Simulation summary

GdY3O6 (Ia-3) | r2SCAN meta-GGA | K0 148 GPa
triclinic ScTi(BO3)2 (P-1), (112) slab | r2SCAN meta-GGA | specific surface energy 0.94 J m⁻²